HCN/HfN(100) with mixed Hf/N termination by rev-vdW-DF2 (remark: the program warned about an electronic state) → shortest interfacial C–Hf bond, adsorbate C to surface Hf 2.24 angstrom, shortest interfacial N–Hf bond, adsorbate N to surface Hf 2.12 angstrom, d_C–H of the adsorbed species 1.11 angstrom, d_C–N of the adsorbed species 1.27 angstrom
RuCp2 adsorbed on fluorinated monoclinic HfO2(001), with 7.6 bridging F per nm², molecular adsorption, coverage 0.95 nm⁻² by r²SCAN+rVV10 (remark: one of several forms of this termination; the surface is metastable, as it has a lower form) → closest bonding distance of adsorbate C to surface Hf 2.81 angstrom, largest C-C bond length change upon adsorption 0.017 angstrom, largest Ru-C bond length change, adsorbed minus free molecule -0.015 angstrom